First-principles data

At the r²SCAN level, the (10-10) surface of TiMoC2 [R-3m] (4.4 Å film) shows a mean NN distance of 1.984 Å, a distance between the top and bottom atomic planes of the slab of 3.356 Å and a shortest interatomic distance d$_{min}$ of 1.889 Å.

At the GGA-PBEsol level, the (001) surface of Ti6TaCo5 [Immm] (12.6 Å film) shows a mean NN distance of 2.485 Å, a distance between the top and bottom atomic planes of the slab of 10.61 Å and a shortest interatomic distance d$_{min}$ of 2.354 Å.

At the r²SCAN level, cubic Ni$_8$N (111) [No. 225] (4.1 Å film) shows a mean NN distance of 1.983 Å, a distance between the top and bottom atomic planes of the slab of 2.070 Å and a shortest interatomic distance d$_{min}$ of 1.837 Å.

At the r²SCAN level, the (110) surface of IrCo2Ni2Al5 [P4mm] (8.2 Å film) shows a mean NN distance of 2.444 Å, a distance between the top and bottom atomic planes of the slab of 6.456 Å and a shortest interatomic distance d$_{min}$ of 2.373 Å.

According to GGA-PBEsol, the (11-20) surface of Fe3Co5 [P3m1] (4.9 Å film) has a mean NN distance of 2.334 Å, a distance between the top and bottom atomic planes of the slab of 3.921 Å and a shortest interatomic distance d$_{min}$ of 2.293 Å.

At the GGA-PBEsol level, a film with its surfaces parallel to the (10-11) planes of Ni$_2$AuIn$_4$ (about 7 Å thick (on the ordered crystal's own axes), with Sn for the outermost In) shows a mean NN distance of 2.584 Å, a vertical distance between the top and bottom atoms of 5.730 Å and a shortest interatomic distance between a substituted site and the remainder of the film of 2.514 Å.

According to HSE06, monoclinic Fr$_2$Na$_3$Br$_5$ (010) [No. 12] (9.3 Å film) has a mean NN distance of 2.976 Å, a distance between the top and bottom atomic planes of the slab of 7.680 Å and a shortest interatomic distance d$_{min}$ of 2.763 Å.

At the GGA-PBEsol level, a film with its surfaces parallel to the (001) planes of Ag$_4$Cu (about 11 Å thick ({103} on the underlying tetragonal axes), with Zn for the outermost Ag) shows a mean NN distance of 2.603 Å, a vertical distance between the top and bottom atoms of 9.483 Å and a shortest interatomic distance between a substituted site and the remainder of the film of 2.643 Å.

According to r²SCAN, the (001) surface of TiNb4 [C2/m] (8.3 Å film) has a mean NN distance of 2.662 Å, a distance between the top and bottom atomic planes of the slab of 7.368 Å and a shortest interatomic distance d$_{min}$ of 2.486 Å.

According to r²SCAN, tetragonal BaCuGa$_3$ (100) [No. 107] (8.8 Å film) has a mean NN distance of 2.696 Å, a distance between the top and bottom atomic planes of the slab of 6.900 Å and a shortest interatomic distance d$_{min}$ of 2.496 Å.

According to r²SCAN, rhombohedral Ir$_2$Ni$_3$ (10-11) [No. 166] (4.5 Å film) has a mean NN distance of 2.443 Å, a distance between the top and bottom atomic planes of the slab of 3.668 Å and a shortest interatomic distance d$_{min}$ of 2.396 Å.

According to GGA-PBEsol, a film with its surfaces parallel to the (001) planes of Y$_2$Sb (about 8 Å thick, with Er for the outermost Y) has a mean NN distance of 3.143 Å, a vertical distance between the top and bottom atoms of 5.643 Å and a shortest interatomic distance between a substituted site and the remainder of the film of 3.154 Å.

According to r²SCAN, tetragonal La$_2$Au$_2$Ga (100) [No. 127] (11.8 Å film) has a mean NN distance of 2.929 Å, a distance between the top and bottom atomic planes of the slab of 10.61 Å and a shortest interatomic distance d$_{min}$ of 2.738 Å.

According to GGA-PBEsol, a film with its surfaces parallel to the (001) planes of Ta$_{10}$Nb (about 7 Å thick ({510} on the underlying cubic axes), with V for the outermost Ta) has a mean NN distance of 2.661 Å, a vertical distance between the top and bottom atoms of 5.754 Å and a shortest interatomic distance between a substituted site and the remainder of the film of 2.585 Å.

At the r²SCAN level, the (100) surface of NbIr2Cu [I4/mmm] (3.9 Å film) shows a mean NN distance of 2.608 Å, a distance between the top and bottom atomic planes of the slab of 2.162 Å and a shortest interatomic distance d$_{min}$ of 2.589 Å.

According to rev-vdW-DF2, a two-dimensional (2D) nanosheet of rhombohedral ScGeBiTe$_4$ [No. 160] (2 layers) has a mean NN distance of 2.965 Å, a vertical distance between the top and bottom atoms of 24.57 Å and a mean interlayer spacing ⟨d⟩ of 13.85 Å.

At the HSE06 level, rhombohedral MgPb$_2$Sn$_2$S$_5$ (11-20) [No. 160] (8.0 Å film) shows a mean NN distance of 2.590 Å, a distance between the top and bottom atomic planes of the slab of 7.218 Å and a shortest interatomic distance d$_{min}$ of 2.469 Å.

According to r²SCAN, orthorhombic AuCu$_3$ (110) [No. 47] (4.3 Å film) has a mean NN distance of 2.526 Å, a distance between the top and bottom atomic planes of the slab of 2.456 Å and a shortest interatomic distance d$_{min}$ of 2.486 Å.

At the r²SCAN level, monoclinic Sr$_2$Bi$_2$O$_2$Te$_3$ (010) [No. 12] (4.2 Å film) shows a mean NN distance of 2.414 Å, a distance between the top and bottom atomic planes of the slab of 2.362 Å and a shortest interatomic distance d$_{min}$ of 2.091 Å.

According to r²SCAN, the (010) surface of NaO3 [Imm2] (8.1 Å film) has a mean NN distance of 1.577 Å, a distance between the top and bottom atomic planes of the slab of 7.611 Å and a shortest interatomic distance d$_{min}$ of 1.311 Å.

According to r²SCAN, the (10-10) surface of LaPt2Ga [P63/mmc] (15.2 Å film) has a mean NN distance of 2.677 Å, a distance between the top and bottom atomic planes of the slab of 13.71 Å and a shortest interatomic distance d$_{min}$ of 2.513 Å.

According to GGA-PBEsol, a (10-10) film of Y2Pt4InAl (about 8 Å thick, with Ag for the outermost Pt) has a mean NN distance of 2.706 Å, a vertical distance between the top and bottom atoms of 6.836 Å and a shortest interatomic distance between a substituted site and the remainder of the film of 2.690 Å.

At the r²SCAN level, tetragonal CoPtNi$_3$Al$_3$ (110) [No. 99] (4.0 Å film) shows a mean NN distance of 2.416 Å, a distance between the top and bottom atomic planes of the slab of 2.439 Å and a shortest interatomic distance d$_{min}$ of 2.370 Å.

At the r²SCAN level, the (110) surface of ThRhSb [F-43m] (7.0 Å film) shows a mean NN distance of 2.782 Å, a distance between the top and bottom atomic planes of the slab of 4.886 Å and a shortest interatomic distance d$_{min}$ of 2.673 Å.